Simulation summary

compound & method & remark & result \\
\hline
P6$_{3}$/mmc Zr(0001)/Fm$\bar{3}$m ScAs(100) & r2SCAN+rVV10 & - & work of interfacial separation 2.69 J m-2; shortest film–substrate distance 2.81 Å; work function of Zr minus that of ScAs 0.06 eV \\
Fm$\bar{3}$m TiC(100)/P6$_{3}$/mmc Co(0001) & r2SCAN+rVV10 & - & work of interfacial separation 3.18 J m-2; shortest film–substrate distance 2.08 Å; work function of TiC minus that of Co -0.52 eV \\
Fd-3m PrMg2(110) on Fd-3m La2Zr2O7(110) & r2SCAN+rVV10 & this method failed a lab check: work of separation & work of interfacial separation 1.00 J m-2 \\
Fm-3m CaSe(100) on Pmn21 Cu2CdSiSe4(010) & r2SCAN+rVV10 & - & work of interfacial separation 0.37 J m-2; shortest film–substrate distance 2.41 Å; interfacial dipole shift -0.57 eV \\
Fd$\bar{3}$m CoAl$_{2}$O$_{4}$(100)/Fm$\bar{3}$m GeTe(100) & r2SCAN+rVV10 & - & work of interfacial separation 1.28 J m-2; shortest film–substrate distance 1.90 Å; interfacial dipole shift 0.73 eV \\
I$\bar{4}$2d CuAlTe$_{2}$(110)/C2/c SrSiO$_{3}$(100) & r2SCAN+rVV10 & - & work of interfacial separation 0.84 J m-2; shortest film–substrate distance 1.75 Å; interfacial dipole shift 2.00 eV \\
Fm$\bar{3}$m Pb(110)/R$\bar{3}$m KLaS$_{2}$(10$\bar{1}$4) & r2SCAN+rVV10 & this method failed a lab check: work of separation & work of interfacial separation 0.42 J m-2 \\
Fm$\bar{3}$m HoTe(100)/P6$_{3}$/mmc C(0001) & r2SCAN+rVV10 & - & work of interfacial separation 0.50 J m-2; shortest film–substrate distance 2.52 Å; work function of HoTe minus that of C -0.93 eV \\